Relaxed structures from a DFT study of an adlayer of iPr-amd on Al/Cu-terminated θ-CuAl2(101)

They can include metastable forms and reference structures, such as a clean host or a free molecule. Learned potentials proposed many of the starting structures, and made any amorphous part.

A slab (Al64C40Cu32H85N10), relaxed in rev-vdW-DF2 with the first 40 atoms held:
231
Lattice="14.366 0 0 -5.9777 13.0633 0 0 0 27.5" pbc="T T F"
Al 4.841 0.175 6
Al 9.481 1.808 6
Al -0.245 3.441 6
Al 4.395 5.074 6
Al 9.035 6.707 6
Al -0.691 8.339 6
Al 3.949 9.972 6
Al 8.589 11.605 6
Cu 0.677 1.055 6.348
Cu 5.317 2.688 6.348
Cu 9.958 4.321 6.348
Cu 0.232 5.954 6.348
Cu 4.872 7.587 6.348
Cu 9.512 9.22 6.348
Cu -0.214 10.852 6.348
Cu 4.426 12.485 6.348
Al 12.49 0.901 6.696
Al 2.764 2.534 6.696
Al 7.404 4.167 6.696
Al -2.322 5.8 6.696
Al 2.318 7.433 6.696
Al 6.958 9.066 6.696
Al -2.768 10.699 6.696
Al 1.872 12.332 6.696
Al 7.045 1.556 7.896
Al 11.685 3.189 7.896
Al 1.959 4.822 7.896
Al 6.599 6.455 7.896
Al -3.127 8.088 7.896
Al 1.513 9.721 7.896
Al 6.153 11.353 7.896
Al -3.573 12.986 7.896
Cu 4.492 1.402 8.244
Cu 9.132 3.035 8.244
Cu -0.594 4.668 8.244
Cu 4.046 6.301 8.244
Cu 8.686 7.934 8.244
Cu -1.04 9.567 8.244
Cu 3.6 11.2 8.244
Cu 8.24 12.833 8.244
Al 4.95 3.926 8.548
Al 10.018 0.656 8.553
Al 0.261 2.272 8.586
Al 9.578 5.544 8.57
Al -0.129 7.197 8.558
Al 4.58 8.824 8.615
Al 9.095 10.464 8.626
Al -0.576 12.082 8.562
Al 12.443 0.802 9.736
Al 2.711 2.498 9.684
Al 7.384 4.112 9.686
Al -2.341 5.76 9.699
Al 2.307 7.408 9.728
Al -2.772 10.661 9.697
Al 1.876 12.267 9.754
Al 6.973 9.078 9.925
Cu 8.253 1.709 10.117
Cu 3.226 4.985 10.124
Cu -1.894 8.259 10.143
Cu 3.677 0.149 10.204
Cu -1.464 3.415 10.169
Cu 7.832 6.651 10.201
Cu 2.774 9.91 10.153
Cu 7.47 11.516 10.437
Al 5.691 1.693 10.528
Al 10.42 3.106 10.486
Al 0.624 4.854 10.468
Al 9.89 8.052 10.478
Al 4.921 11.286 10.476
Al -4.811 12.95 10.533
Al 5.285 6.301 10.591
Al 0.239 9.682 10.555
Al -0.476 12.044 11.431
Al 10.086 0.569 11.485
Al 0.32 2.282 11.501
Al 9.612 5.386 11.47
Al 4.456 8.676 11.538
Al -0.186 7.138 11.622
Cu 2.334 3.628 11.895
Cu -3.125 11.755 11.934
Cu 7.55 0.297 12.028
Cu 12.152 1.986 11.959
Cu 7.025 5.159 11.951
Cu -2.676 6.768 11.971
Cu 1.953 8.591 12.015
Al 7.467 2.819 12.233
Al 2.307 6.155 12.221
Al -2.904 9.328 12.198
Al 4.85 3.913 12.276
Cu 6.543 10.122 12.307
Al 3.467 1.444 12.374
Al 7.092 7.71 12.39
Al 7.511 13.06 12.505
Al 9.06 10.581 12.659
Al 12.045 4.539 13.039
H 4.041 11.029 13.013
Al 1.698 11.106 13.095
H 9.316 6.923 13.31
H 5.19 12.273 13.541
H 9.54 2.534 13.554
H -0.668 9.669 13.746
H -1.129 11.965 13.781
C 4.408 11.578 13.898
H 1.591 8.76 14.049
H 1.466 2.073 14.199
N 3.954 1.553 14.25
H 13.039 1.872 14.307
H 0.325 3.422 14.312
N 4.518 3.825 14.265
N 7.191 7.807 14.337
H -0.666 7.995 14.303
N 5.935 9.735 14.267
H -2.842 11.952 14.31
N 14.147 0.163 14.361
H 5.484 5.611 14.367
C 9.373 6.752 14.393
H 3.61 12.168 14.361
N 10.925 3.715 14.453
C 9.831 2.77 14.6
H 9.865 5.786 14.553
C -0.419 9.023 14.605
N 9.066 11.089 14.625
C -1.805 12.15 14.629
H 6.477 0.517 14.66
H 11.084 1.014 14.674
C 0.654 2.495 14.801
H 8.226 4.217 14.79
H 7.511 5.81 14.805
H 3.668 6.883 14.847
H 10.023 7.545 14.78
C -0.504 1.502 14.949
C 4.056 2.757 14.885
C 6.319 8.658 14.929
C 1.051 9.178 14.943
H -3.082 9.438 14.921
C 4.946 10.614 14.908
N -1.631 4.835 15.002
H 2.683 5.432 15.007
C 7.993 6.774 15.034
N 1.486 10.59 14.978
C 4.832 5.039 15.054
H -0.205 6.279 15.075
C -5.473 12.343 15.055
C 4.37 0.471 15.175
H 9.399 0.758 15.222
C 10.246 1.457 15.227
H 7.788 2.554 15.183
H 8.832 9.166 15.21
C 8.582 3.308 15.285
H 4.074 10.03 15.258
C 3.605 5.915 15.362
H -1.073 9.302 15.436
H -1.529 11.422 15.399
C 5.832 0.667 15.543
C 11.639 4.229 15.46
H 1.543 7.248 15.727
C 9.324 10.039 15.658
H 6.494 11.838 15.728
H 1.058 2.771 15.78
C -0.834 5.759 15.814
H -2.439 7.203 15.814
H 6.022 1.676 15.932
C -3.583 9.665 15.874
H 3.773 0.533 16.099
H 1.57 0.755 16.15
C 1.536 8.284 16.081
C 5.544 11.406 16.066
H 6.25 3.813 16.192
C 1.609 11.174 16.232
H 10.55 1.577 16.276
C 3.612 2.831 16.34
H 0.986 4.648 16.319
C 5.667 4.733 16.314
C 5.724 8.339 16.285
H 4.857 12.213 16.331
C -4.762 12.798 16.311
H 0.15 13.019 16.314
C 13.315 1.503 16.387
H 8.725 3.504 16.357
H 3.501 6.113 16.441
H 5.644 7.263 16.428
H 2.564 8.55 16.372
H 4.716 8.759 16.366
H -3.02 10.455 16.389
N 2.5 12.089 16.448
H 2.807 2.115 16.517
H 12.687 2.388 16.503
H 6.382 5.531 16.495
C -1.693 6.816 16.515
C 8.279 6.82 16.55
H -3.535 8.775 16.516
H -3.896 12.165 16.508
H 12.697 0.626 16.607
H 3.23 3.827 16.578
C 0.128 5.103 16.824
H 8.709 5.839 16.801
H 9.045 7.568 16.783
C 11.195 4.191 16.905
H -1.072 7.652 16.859
H -0.263 10.249 16.914
H 4.416 2.593 17.048
H 0.911 8.317 16.98
C 8.675 10.244 17.043
H 5.716 10.803 16.966
H 7.744 10.812 16.994
H -0.261 1.585 17.144
H 10.666 3.262 17.134
H 10.5 5.022 17.094
H 6.317 8.759 17.107
H 5.056 4.648 17.221
H 7.436 6.974 17.224
H -5.401 12.8 17.199
C 0.625 10.74 17.325
H -0.356 4.324 17.428
H -2.209 6.42 17.399
H 7.741 1.516 17.458
H 0.514 5.871 17.512
H 8.447 9.264 17.479
H 9.739 0.122 17.6
H 12.035 4.294 17.596
H 9.352 10.741 17.75
C 2.791 12.677 17.758
H 0.291 11.623 17.883
H 1.086 10.059 18.051
C 7.842 0.746 18.233
H 6.834 0.4 18.506
H 3.616 10.799 18.514
C 3.068 11.675 18.895
H 8.281 1.215 19.128
H 2.155 11.324 19.394
H 3.694 12.158 19.662
